Formula  Case  Method  Remark  ω_harm [1/cm]
GaN(10-10) slab with a single H adsorbed on every top-layer N and a single NH2 on every top-layer Ga  band of the Ga-N stretch of NH bonded to Ga and Si (mixed with the Si-N stretch of NH bonded to Ga and Si; one mode per cell) at the reacting site after the step N-H* + SiMe3(NMe2) → N-SiMe3* + HNMe2, computational cell 1.0 nm² in area  GGA-PBEsol  another conformer than in r2SCAN+rVV10; the product may have lower forms  479